substitutional nitrogen impurity (N_O) in amorphous InGaZnO$_4$, threefold O site in the pristine host, with Zn at 1.96 Å and In at 2.03 and 2.08 Å by r²SCAN (remark: a learned potential made the glass; not checked against measurements, and a related check on crystals missed; a single hole may be bound too weakly; one site in one model; the holes would rather be in the valence band) -> transition level below conduction band (+1/0) 1.32 eV, transition level above valence band (+1/0) -0.06 eV
interstitial O$_2$ molecule in a-InGaZnO of composition In:Ga:Zn = 2:1:2, located by a void, where at net charge 0 it sits as triplet molecular O$_2$, one end forming a 2.57 Å In–O bond and the other O free of metal bonds by HISS (remark: a learned potential made the glass; not checked against measurements, and a related check on crystals missed; one site in one model) -> transition level below conduction band (0/-2) 1.04 eV, transition level below conduction band (0/-1) 1.29 eV, transition level below conduction band (-1/-2) 0.79 eV